| crystal | space group | case | theory | remark | electron effective mass [m_0] |
|---|---|---|---|---|---|
| In1 O3 Si1 | P3̄1m | - | HISS | - | 0.41 |
| Br2 H2 O1 S1 Zr2 | Pm | - | rev-vdW-DF2 | - | 1.73 |
| Bi1 S3 Sc1 | P2₁/m | - | BEEF-vdW | - | 0.78 |
| K1 Li1 Te2 Zn1 | C2/m | - | TASK | - | 0.30 |
| K2Mg2CuAgSe4 | P-1 | - | DFT (LDA) | - | 0.33 |
| ordered ScSbSe₁.₅Te₁.₅ | Cm | - | vdW-DF3-opt1 | - | 0.35 |
| ordered AgAl₀.₇₅Ga₀.₂₅S₂ | C2 | - | DFT-PBEsol | doubtful: it relaxed to a cell whose proportions differ from the given one's by over 8% | 0.19 |
| Zn5In2Te4Se4 | C2 | - | DFT-PBEsol | - | 0.09 |
| boron antimonide | P4₂/mnm | - | DFT-HSE06 | - | 0.34 |
| In1 S2 Sb3 Te4 | P1 | sheet, 2 layers thick | r²SCAN+D3(BJ) | - | 0.34 |
| ordered CsLiCd₀.₅Hg₀.₅Se₂ | C222 | - | DFT-HSE06 | - | 0.21 |
| Bi1 N2 Sb1 Sr6 | Fm3̄m | - | SCAN | - | 0.20 |
| La1 O1 S1 | Cmce | - | DFT-r2SCAN | - | 0.66 |
| F6 Mn2 Sr1 | P3̄1m | - | DFT-PBEsol | - | 0.53 |
| Ga1 In2 N3 | Imm2 | - | DFT-r2SCAN | - | 0.05 |
| MoSeTe | Pnnm | - | rVV10 | - | 0.55 |
| ordered W₀.₅Mo₀.₅S₀.₅Se₁.₅ | P2/m | sheet, 2 layers thick | HISS | doubtful | 0.47 |
| Ba2 O3 S1 Sr2 | I4/mmm | - | DFT-r2SCAN | - | 0.49 |
| Fr1 Lu1 Se2 | R3̄m | - | r²SCAN+rVV10 | - | 0.41 |
| Ge1 In2 Te6 | C2/c | - | DFT-r2SCAN | - | 0.46 |
| Bi2 O4 Sr1 | R3̄m | sheet, thickness 1 layer | rVV10 | doubtful: two programs disagree under rVV10 | 2.39 |
| ordered Cd₀.₂₅Zn₀.₇₅S₀.₅Se₀.₅ | Cm | - | DFT-PBEsol | - | 0.11 |
| As5 Cd6 K3 P1 Rb3 | P31m | - | DFT-r2SCAN | doubtful: the gap is so narrow that the bands may be inverted | 0.03 |
| Cd2 K2 O4 Sr1 | C2/m | - | DFT-PBEsol | - | 0.43 |